[r²SCAN] Ni4HfMg3(110) (P4/mmm), film thickness 8.7 Å: near-Fermi-level density of states (DOS, window half-width ≈ 0.2 eV) = 0.556 states/eV per atom
[r2SCAN+SOC] AuPt5Ca8 (I-4): near-Fermi-level density of states (DOS, window half-width ≈ 0.4 eV) = 0.412 states/eV per atom
[SCAN+rVV10] Rh5ZrSi (P4/mmm), point defect Rh_Si^×, supercell of 28 atoms: near-Fermi-level density of states (DOS, window half-width ≈ 0.4 eV) = 0.902 states/eV per atom
[HSE] Al2Au8Mg (P-1), point defect Hg_Al, 1 of 6 replaced: near-Fermi-level density of states (DOS, window half-width ≈ 0.4 eV) = 0.217 states/eV per atom
[HSE] Al3AgAu4Ca2 (C222), point defect In_Al (5-fold site), 1 of 9 replaced: ΔE_sub = 0.5 eV
[MACE-MPA-0 (machine-learned potential)] BaInGaO4 (Imma) (remark: doubtful: the cell and its end members may not have kept one structure): energy relative to the composition-weighted average of BaIn2O4 and BaGa2O4 in their Fd-3m forms = 5.149 meV/atom
[mBEEF] AlCuPd2 (Pmmm): volume per atom = 13 Å³/atom
[vdW-DF2] Zn2GaPN4 (I-4), (100) surface, 4.5 Å film: ionization potential = 5.9 eV
[r²SCAN] Ti6CO2 (Pnnm), point defect C_i^×, supercell of 36 atoms (remark: doubtful: a label or description may not fit the structure that was computed): maximum host-atom displacement = 2.933 Å
[r2SCAN+SOC] Rh2La(10-10) (P63/mmc), film thickness 13.9 Å: WF = 2.7 eV
[r²SCAN] Sc5Sb4S(110) (I4/mmm), film thickness 5.7 Å: near-Fermi-level density of states (DOS, window half-width ≈ 0.2 eV) = 0.407 states/eV per atom
[MACE-MPA-0 (machine-learned potential)] FeY2C2(001) (C2/m), film thickness 5.6 Å: surface energy per unit area = 1.7 J m-2
[PET-OMat-S (machine-learned potential)] MnGeCl4 (C2/m) (remark: doubtful: it includes the strain energy of another functional's geometry): ΔH_f = -1.1 eV per atom
[HSE] SrCaAg4Al4 (Imma): computed electronic band gap = 0.0 eV
[HSE] ZnCd2MgSe4(11-20) (P3m1), film thickness 10.5 Å: mean nearest-neighbour distance = 2.530 Å, slab thickness between the outermost nuclei = 9.050 Å, shortest interatomic contact = 2.372 Å
[TASK] Hg2CdSTe2 (Cmc21): average electron effective mass = 0.06 m_0